According to LDA (VWN), AuBi4 (Ccce, orthorhombic) (in the unit cell of AuSn4) (remark: doubtful) has a density of states within about 0.2 eV of the Fermi level of 0.493 states/eV per atom.